Simulation summary

| Compound | Space group | Case | Theory | Remark | A_iso(¹⁷⁷Hf) [MHz] | ¹⁷⁷Hf dipolar HFC A_dip (A∥ = A_iso + 2A_dip) [MHz] |
|---|---|---|---|---|---|---|
| monoclinic HfO2 | P21/c | Sr on Hf's site next to W on Hf's site, charge -2, spin 1, about C1 symmetry, nucleus: Hf with 7 O at 2.06 to 2.26 Å, 3.4 Å from the atom with the most spin | DD-PBE0 on HSE06 geometries | hardly checked against measurements for such a metal; the isotropic part lacks core polarization | 6.47 | -0.20 |